formula	space group	case	theory	surface formation energy [J/m²]
ScPdSi	Pnma	(101) surface	DFT-r2SCAN	1.45
tetragonal NiScAlO₄(111) surface	P4₁22	-	r2SCAN+U	1.85
tetragonal NdMgSi₂(114) surface	I4₁/amd	-	DFT-r2SCAN	1.00
rhombohedral InSnO₂(101̄1) surface	R3̄m	-	RPBE	0.34
orthorhombic Ta₂NbCo₃Si₃(011) surface	Pnma	spin polarization neglected	DFT-r2SCAN	2.89
monoclinic Na₃Li₂NbO₄(O₂)	C2/c	(111) surface	DFT-r2SCAN	0.55
triclinic GdHg₁₆Be₃PSe₁₉(12̄0) surface	P1	-	DFT-r2SCAN	0.26
orthorhombic Ba₆Ti₃Te₂O₁₈(010) surface	Imm2	-	DFT-r2SCAN	0.77